Computed values

According to LAK on r2SCAN geometries, an H atom (neighbours Ga at 1.65 Å (which has 3 O), In at 2.05 Å (5 O); nearest O at 2.69 and 2.79 Å) at an O vacancy holding two H (charge +2; as one H on metal and a hydroxyl; the missing O was bonded to 1 In, 1 Ga and 2 Zn; nearest metals Ga at 1.8 Å, In at 2.1 Å, Zn at 2.4 Å, Zn at 2.5 Å and In at 3.5 Å) in amorphous InGaZnO4 (cooled at 270 K/ps) (remark: such values missed their lab check, which had only other elements; a learned potential made the glass) has a NQCC C_Q for ²H of 0.078 MHz and an EFG asymmetry parameter η of 0.11.